Simulation summary

| Crystal | Symmetry | Theory | Result |
|---|---|---|---|
| Ti₂TaAuC | P4/mmm, No. 123 | DFT-r2SCAN | magnetisation 0.15 T; spin polarisation at Fermi level 61 % |
| calcium-ferrite-type CaGa₂O₄ | - | DFT-HSE06 | theoretical band gap 5.1 eV |
| ScRh₃Ge₂ | P6₃/mmc, No. 194 | DFT-r2SCAN | electrons per atom (filled shells, Sc 3d) 1.7; band centre from the Fermi level (filled shells, Sc 3d) -2.45 eV; electrons per atom (filled shells, Rh 4d) 8.4; band centre from the Fermi level (filled shells, Rh 4d) -2.79 eV; electrons per atom (filled shells, Ge 4s) 1.4; band centre from the Fermi level (filled shells, Ge 4s) -9.53 eV |
| Sc₄ZrRu₅ | P4/mmm, No. 123 | DFT-r2SCAN | nearest neighbours (Sc–Ru) 2.75 Å; nearest neighbours (Zr–Ru) 2.77 Å |
| MgFe₂Cr₃O₈ | Cm, No. 8 | r2SCAN+U | electrons per atom (filled shells, Fe 3d) 5.9; band centre from the valence band top (filled shells, Fe 3d) -5.14 eV; electrons per atom (filled shells, Cr 3d) 4.1; band centre from the valence band top (filled shells, Cr 3d) -2.95 eV; electrons per atom (filled shells, O 2p) 5.2; band centre from the valence band top (filled shells, O 2p) -4.37 eV |
| Ba₆SbI₅ | C2/m, No. 12 | r2SCAN+rVV10 | mean Bader basin volume (Ba) 31.6 Å³; mean Bader basin volume (Sb) 58.2 Å³; mean Bader basin volume (I) 51.7 Å³ |
| β-SrCN2 | R-3m | r2SCAN shifted to the HSE06 gap | refractive index at long wavelengths 1.77; electronic permittivity 3.15; refractive index at 589 nm 1.81; birefringence at long wavelengths 0.485; birefringence at 589 nm 0.527; Abbe number 34 |
| LiBaGaO₃ | Cmcm, No. 63 | DFT-r2SCAN | theoretical band gap 4.0 eV |
| Mg2As2O5 | P-1 | DFT-r2SCAN | theoretical band gap 3.4 eV |
| MnCoAlB2 | Amm2 | DFT-r2SCAN | mean Bader charge (Mn) 0.18 e; mean Bader charge (Co) -0.28 e; mean Bader charge (Al) 1.78 e; mean Bader charge (B) -0.84 e |
| RbLiPb₂Cl₆ | R3, No. 146 | r2SCAN with spin–orbit coupling | valence spin splitting 4 meV; valence spin splitting coefficient α 0.14 eV Å; conduction spin splitting 300 meV; conduction spin splitting coefficient α 1.3 eV Å |
| KYbBi | P4/nmm, No. 129 | DFT-HSE06 | theoretical least direct gap 1.35 eV; theoretical band gap with spin-orbit coupling 0.86 eV; theoretical least direct gap with spin-orbit coupling 0.86 eV |